DFT results

1. orthorhombic Pb2ZnS2Se (Cmc2_1): WC theoretical min. direct gap 1.509 eV
2. C2Br6Zn (P21/c), at 2 GPa: rVV10 theoretical min. direct gap 2.057 eV